Simulation summary

Formula	Symmetry	Method	Remark	Result
C₁₅H₁₃BrCl₂N₂O₃	P-1	r²SCAN+rVV10	-	E_hull 258 meV atom⁻¹; E_coh 4.92 eV/atom; theoretical density 1.85 g/cm^3
strontium aluminum silicide Sr₃AlSi₃	C2/m	r2SCAN	-	volume-normalized absorption cross section of a small nanosphere in water (400–700 nm) 12 μm²/μm³; volume-normalized absorption cross section of a small nanosphere in water (700–1350 nm) 5.4 μm²/μm³
VIrP	Pnma	r2SCAN	-	K/μ 1.96; P-wave velocity V_P 5.77 km s⁻¹; transverse speed of sound 3.18 km s⁻¹; average sound speed v_avg 3.54 km s⁻¹; Debye characteristic temperature 443 K; κ_L,min 1.2 W/m-K
Sr2Pt4ZnSi3	P-4m2	r2SCAN	-	density of states at the Fermi energy 0.50 per eV per atom
LaPd4Au	Cmmm	r2SCAN	-	imaginary dielectric function ε_2 (interband only) at 3 eV 12; imaginary dielectric function ε_2 (interband only) at 5 eV 6.2
NiMn2(PO4)3	C2	r²SCAN+U	elastically unstable	elastic stiffness C11 232 GPa; elastic stiffness C12 102 GPa; elastic stiffness C13 96.6 GPa; elastic stiffness C22 247 GPa; elastic stiffness C23 120 GPa; elastic stiffness C33 229 GPa
rubidium potassium ruthenium chloride RbKRuCl₆	P312	HSE06	-	computed E_g^dir 1.88 eV
Ca2TiNbN4	P2/m	r2SCAN	-	real part of the dielectric constant at a wavelength of 633 nm 8.3; optical dielectric constant (imaginary part, 633 nm) 2.3